- Rb2ZnGe (space group Cmcm), neutral Rb interstitial, 32-atom cell, from the pure elements: PET-OMat-S (machine-learned potential) formation energy 1.6 eV
- Ga2In3Sn2(100) surface (space group C2/m, no. 12), slab thickness = 15.3 Å: HSE06 (remark: doubtful) near-Fermi-level density of states (DOS, window half-width ≈ 0.2 eV) 0.340 states/eV per atom
- Al2CoNi2Ti, (010)-oriented film, ca. 12 Å thick, in the ordered crystal's own setting, outermost Al sites occupied by Ge: HSE06 near-Fermi-level density of states (DOS, window half-width ≈ 0.2 eV) 0.410 states/eV per atom
- CdCl6CrTl(11-20) surface (space group P312, no. 149), slab thickness = 13.0 Å: optB88-vdW (remark: doubtful: it includes the strain energy of another functional's geometry) γ_surf 0.4 J m-2
- N2O3Zr8(110) surface (space group C2/m, no. 12), slab thickness = 16.4 Å: r²SCAN E_vac − EF 3.1 eV
- Mo3S7SeTa (space group P3m1, no. 156), Br substitutional on S (site 3 of 7), on 1 of 28 sublattice sites: v2-sregTM near-Fermi-level density of states (DOS, window half-width ≈ 0.4 eV) 0.129 states/eV per atom
- Au2Cu8Ge (space group C2/m), (110) surface, 9.6 Å film: GGA-PBEsol γ_surf 1.5 J m-2
- AgF (space group P63/mmc, no. 194), neutral Ag-site vacancy, fluorine-rich, 36 atoms/cell: GGA-PBEsol formation energy -1.0 eV